Calculated properties

With harmonic transition-state theory on r²SCAN+rVV10//rev-vdW-DF2, we obtain for the reaction Ru(dmbd)(CO)3* → Ru(dmbd)(CO)2* + CO* on Ru(0001) precovered with 7.5 O per nm² (1.59 nm² cell, dmbd: 2,3-dimethylbutadiene) (remark: the same calculation in rev-vdW-DF2 missed its lab check on clean surfaces' barriers; may be too fast, as any rise to the separated fragments isn't counted) a log10 of the reaction probability per collision from the gas (300 °C, if the layer doesn't block it) of 0.0. With harmonic transition-state theory on optB88-vdW//rev-vdW-DF2, we obtain for the dissociation of adsorbed Si2H6 into 2 adsorbed SiH3 on Mo(110) with 2.9 preadsorbed (CH3)3CN per nm² (1.75 nm² cell) (remark: the same calculation in rev-vdW-DF2 missed its lab check on clean surfaces' barriers; the path may rise further; any barrier to entering the layer is left out; only an estimate, as no saddle converged) a log10 of the reaction probability per collision from the gas (300 °C, if the layer doesn't block it) of -3.0.